crystal	space group	case	theory	remark	E_f [eV]
YSc4AlN6	P3m1	neutral Y vacancy, 48-atom cell, from the pure elements	r2SCAN+D3(BJ)-ATM	-	8.68
orthorhombic MoPt₂Si₃	Pmc2₁, #26	neutral Mo interstitial (Moᵢ), 24-atom cell, μi = μi(pure element)	PBEsol	-	4.34
tetragonal Fe₂CoAl₄	I4/mmm, #139	neutral vacancy on the Co sublattice (V_{Co}), 28-atom cell, μi = μi(pure element)	N12	doubtful: it includes the strain energy of another functional's geometry	1.69
trigonal Pt₃TeS₂Se₃	P3m1, #156	neutral Se interstitial (Seᵢ), 36-atom cell, μi = μi(pure element)	rVV10	-	2.43
monoclinic Ga₅AlAs₅Sb	Pm, #6	neutral Ga interstitial (Gaᵢ), 24-atom cell, μi = μi(pure element)	HSE06	doubtful: it includes the strain energy of another functional's geometry	3.04
trigonal AgMnSe₂	P3̄m1, #164	neutral vacancy on the Se sublattice (V_{Se}), 36-atom cell, μi = μi(pure element)	LDA	doubtful: it includes the strain energy of another functional's geometry	1.46
orthorhombic SrMgInAl₂	Imm2, #44	neutral O at an interstitial site (Oᵢ), 25-atom cell, μi = μi(pure element)	r2SCAN	-	-4.12
X2-Sc2SiO5	C2/c	neutral He interstitial, 32-atom cell, from the pure elements	r2SCAN	-	0.72
CaScCuSe3	P21/m	neutral Sc vacancy, 24-atom cell, from the pure elements	r2SCAN	-	6.68
YGaSe2	R-3m	neutral Y vacancy, 28-atom cell, from the pure elements	LDA	doubtful: it includes the strain energy of another functional's geometry	6.19
rhombohedral Ba₃FeO₄	R3̄c, #167	neutral Ar at an interstitial site (Arᵢ), 32-atom cell, μi = μi(pure element)	r2SCAN	-	3.55
Ga3AlN4	R3m	neutral Ga vacancy (site 2 of 3), 32-atom cell, from the pure elements	vdW-DF	doubtful: it includes the strain energy of another functional's geometry	6.52